formula & functional & remark & result \\
\hline
largely disordered Mo$_3$Sr electrode on a-HfO$_2$, with 7 interfacial O atoms per nm² & DFT-r2SCAN & a learned potential made the glass; this method failed its lab check & effective gate work function φ$_m$,eff 3.560 eV \\
largely disordered La electrode on a-HfO$_2$, with 7 interfacial O atoms per nm² & DFT-r2SCAN & a learned potential made the glass; this method failed its lab check & effective gate work function φ$_m$,eff 3.243 eV \\
MoNi electrode on a-Al$_2$O$_3$ & DFT-r2SCAN & a learned potential made the glass; this method failed a lab check: effective work function on HfO₂ & effective gate work function φ$_m$,eff 4.348 eV \\
crystalline NbVN$_2$ electrode on a-ZrO$_2$, with 4.5 interfacial O atoms per nm² & DFT-r2SCAN & a learned potential made the glass; this method failed its lab check & effective gate work function φ$_m$,eff 4.795 eV \\
crystalline HfTiC$_2$ electrode on a-Al$_2$O$_3$, with 7 interfacial O atoms per nm² & DFT-r2SCAN & a learned potential made the glass; this method failed its lab check & effective gate work function φ$_m$,eff 3.953 eV \\
crystalline Pd$_3$Ru electrode on a-Al$_2$O$_3$, with 4.5 interfacial O atoms per nm² & DFT-r2SCAN & a learned potential made the glass; this method failed its lab check & effective gate work function φ$_m$,eff 6.255 eV \\
crystalline Nb3MoN4 on amorphous ZrO2 with 4.5 O/nm² between them & DFT-r2SCAN & a learned potential made the glass; this method failed its lab check & effective gate work function φ$_m$,eff 4.630 eV \\
largely disordered BeTa electrode on a-HfO$_2$, with 4.5 interfacial O atoms per nm² & DFT-r2SCAN & a learned potential made the glass; this method failed its lab check & effective gate work function φ$_m$,eff 3.731 eV \\
Ir3Pb on amorphous Al2O3 & DFT-r2SCAN & a learned potential made the glass; this method failed a lab check: effective work function on HfO₂ & effective gate work function φ$_m$,eff 4.457 eV \\
W$_3$Nb electrode on a-HfO$_2$ & DFT-r2SCAN & a learned potential made the glass; this method failed a lab check: effective work function on HfO₂ & effective gate work function φ$_m$,eff 3.776 eV \\
crystalline Al$_3$V electrode on a-Al$_2$O$_3$, with 7 interfacial O atoms per nm² & DFT-r2SCAN & a learned potential made the glass; this method failed its lab check & effective gate work function φ$_m$,eff 3.883 eV \\
V3Ni on amorphous SiO2 & DFT-r2SCAN & a learned potential made the glass & effective gate work function φ$_m$,eff 4.115 eV; Φ$_m$ of the separated electrode 4.124 eV \\